compound  symmetry  system  theory  remark  γ_surf [J m⁻²]
Cd5SSe4  Immm  (100) surface, 3.9 Å film  r²SCAN  -  0.38
Mn4WNb5  P4/mmm  (1 0 1) slab, 9.0 Å thick layer  GGA-PBEsol  -  3.14
GaInNAs  Pmc21  (1 1 0) slab, 16.4 Å thick layer  GGA-PBEsol  -  0.66
WHfSi2C4  P3m1  (11-20) slab, 8.0 Å thick layer  r²SCAN  -  1.63
YB6  Pm-3m  (110) surface, 14.4 Å film  GGA-PBEsol  -  2.94
Co3RuLa2  P63/mmc  (10-10) slab, 13.3 Å thick layer  r²SCAN  doubtful  0.29
Sr2AgAl  P21/m  (010) surface, 11.6 Å film  GGA-PBEsol  -  0.67
AlPt6Ba2P  R-3m  (11-20) slab, 13.1 Å thick layer  MACE-MPA-0 (machine-learned potential)  -  0.96
Ti2CuAl4  R3m  (11-20) surface, 5.6 Å film  WC  doubtful: it includes the strain energy of another functional's geometry  1.54
Al3NbTi2  P-3m1  (11-20) slab, 9.0 Å thick layer  r²SCAN  doubtful: it includes the strain energy of another functional's geometry  1.74
L21 Ni2MgSb  -  (1 1 0) slab, 6.5 Å thick layer  DFT-LDA  doubtful: it includes the strain energy of another functional's geometry  1.10
HgSbAs  P3m1  (11-20) slab, 4.0 Å thick layer  BEEF-vdW  doubtful: it includes the strain energy of another functional's geometry  0.24
Cs2PuO2Cl4  C2/m  (001) surface, 17.7 Å film  GGA-PBEsol  -  0.06
AuNaI3  C2/m  (0 1 0) slab, 8.1 Å thick layer  GGA-PBEsol  -  0.10
InCu2Pt3  Cmmm  (0 1 0) slab, 12.1 Å thick layer  r²SCAN  -  1.49
SnNiCuAg  R-3m  (10-10) slab, 3.8 Å thick layer  r²SCAN  -  1.13